Calculated properties

Calculations on TiCo2In (Fm-3m) (on the lattice of HfCo2In) with r2SCAN (remark: doubtful) yield a net spin moment of 0.36 μB per atom.

With r2SCAN, we obtain for BaIrF6 (barium hexafluoroiridate(IV)) (#166) a net spin moment of 0.12 μB per atom.

With PBEsol, we obtain for intermetallic FePt4 (#12) a net spin moment of 0.71 μB per atom.

Calculations on RhO2F6 (P-1) (at 8 GPa) with HISS yield a net spin moment of 0.11 μB per atom.

Calculations on intermetallic HfMnCuRh (#216) (on the lattice of HfMnIrRh) with PBEsol yield a net spin moment of 1.02 μB per atom.

With GAM, we obtain for YFe2Ge2 (I4/mmm) (remark: doubtful: it relaxed to a cell whose proportions differ from the given one's by over 8%) a net spin moment of 1.05 μB per atom.

Calculations on Fe2Pd3Zn (P4/mmm) with r2SCAN yield a net spin moment of 1.18 μB per atom.

Calculations on Fe3Cu (P63/mmc) with PBEsol+SOC yield a net spin moment of 1.89 μB per atom.

Calculations on VWSe2Te2 (#156) with PBEsol yield a net spin moment of 0.14 μB per atom.

Calculations on intermetallic Ni3In (#221) (+2% uniaxial strain along [110], other dimensions held) with r2SCAN yield a net spin moment of 0.24 μB per atom.

With vdW-DF2, we obtain for calcium iridium platinum oxide (CaIrPtO6) (#149) a net spin moment of 0.33 μB per atom.

Calculations on intermetallic MoNi3 (#166) with LDA+SOC yield a net spin moment of 0.22 μB per atom.

With r2SCAN0, we obtain for strontium nickel fluoride (SrNi2F6) (#162) a net spin moment of 0.44 μB per atom.

Calculations on intermetallic Ru3Cu2Ag (#156) with PBEsol yield a net spin moment of 0.04 μB per atom.

With r2SCAN, we obtain for MnNi2AuN (P4/mmm) a net spin moment of 0.84 μB per atom.

Calculations on intermetallic PdNi (#166) with LDA (VWN) yield a net spin moment of 0.52 μB per atom.